First-principles data

Crystal & System & Method & Remark & Unrelaxed trap level (+1 → 0, initial-state geometry) above the valence band top of amorphous Y$_{2}$O$_{3}$ [eV] & Franck-Condon shift in the final state of the +1 → 0 charge transition [eV] & Unrelaxed trap level (0 → +1, initial-state geometry) above the valence band top of amorphous Y$_{2}$O$_{3}$ [eV] & Franck-Condon shift in the final state of the 0 → +1 charge transition [eV] & ΔQ between the relaxed geometries of charge states +1 and 0 [amu^½ Å] \\
\hline
oxygen vacancy (V_O) close to the interface between amorphous Y$_{2}$O$_{3}$ and amorphous SiO$_{2}$ & 1.3 Å deep in the a-Y$_{2}$O$_{3}$ layer measured from interface 1, bonded to 4 Y & HSE06 & one site in one model; the glass itself may hold the carrier; this method missed its lab check & 5.09 & 0.89 & 3.13 & 1.07 & 4.2 \\